{"compound": "reaction H2O2 + Si(OH)(OSiH3)3 → Si(OH)(OOH)(OSiH3)2 + SiH3(OH) in aqueous solution", "system": "pure water as a continuum only, non-dissociated solutes at 1 mol/L", "method": "PBE0-D3(BJ)/SMD//B3LYP-D4", "remark": "checked against only a few measurements", "ΔG of reaction (25 °C) [kJ mol⁻¹]": 32.4}
{"compound": "reaction Si(CH3)4 + HF → CH4 + SiF(CH3)3 in aqueous solution", "system": "pure water as a continuum only, non-dissociated solutes at 1 mol/L", "method": "ωB97M-V/C-PCM//B3LYP-D4", "remark": "checked against only a few measurements", "ΔG of reaction (25 °C) [kJ mol⁻¹]": -148.1}
{"compound": "aqueous reaction HOOCCOOH + In(OH)2(OGa(OH)2(H2O))(H2O) → In(OH)2(OC(O)(C(O)(OH)))(H2O) + Ga(OH)3(H2O)", "system": "pure water as a continuum only, non-dissociated solutes at 1 mol/L", "method": "DLPNO-CCSD(T)/CBS//B3LYP-D4 plus ωB97M-V/SMD solvation", "remark": "checked against only a few measurements", "ΔG of reaction (25 °C) [kJ mol⁻¹]": -9.5}
{"compound": "aqueous reaction H2O2 + H16Si10 (SMILES [SiH2]1[SiH]2[SiH2][SiH]3[SiH2][SiH]1[SiH2][SiH]([SiH2]2)[SiH2]3) → H2O + H16OSi10 (SMILES O[Si]12[SiH2][SiH]3[SiH2][SiH]([SiH2][SiH]([SiH2]3)[SiH2]1)[SiH2]2)", "system": "pure water as a continuum only, non-dissociated solutes at 1 mol/L", "method": "ωB97M-V/SMD//B3LYP-D4", "remark": "checked against only a few measurements", "ΔG of reaction (25 °C) [kJ mol⁻¹]": -394.9, "reaction energy (electronic, no ZPE or thermal corrections) [kJ mol⁻¹]": -412.1}